Simulation summary

## vacuum-separated ZrO2 (001) slab containing 2 cation planes and constructed from the non-centrosymmetric orthorhombic structure (space group Pca2_1), polar c axis, 2 H2O adsorbed on each surface per 27 Å² cell, surfaces labeled by the as-cut polarization
LDA on r2SCAN+rVV10 geometries results
remark: the same calculation in r2SCAN+rVV10 missed its lab check; the film left that phase as it relaxed, and what it became depends on the search; rough, as the bare film leaves this phase
energy of adsorption on the initially bare film, per H2O (negative when energetically favoured): -1.767 eV